Crystal, Space group, Functional, Formation energy [eV per atom]
monoclinic La7RhPt4, Cm, DFT (r2SCAN), -1.01
hexagonal DyTmH2Cl4, P-6m2, r²SCAN+rVV10, -2.12